Computed values

wurtzite GaN (P6₃mc), manganese–beryllium defect pair (Mn_Ga–Beᵢ), charge +1, Cs symmetry, local vibrational mode: the 6th highest of 7, in a phonon gap / DFT-r2SCAN / share of the mode's kinetic energy (on an N 1.66 Å from the defect's Be, the higher in share of 2 such): 0.36 / share of the mode's kinetic energy (on an N 1.66 Å from the defect's Be, the lower in share of 2 such): 0.34 / share of the mode's kinetic energy (on the defect's Be): 0.11 / share of the mode's kinetic energy (on a Ga 2.26 Å from the defect's Be): 0.05 / share of the mode's kinetic energy (on a Ga 2.27 Å from the defect's Be): 0.05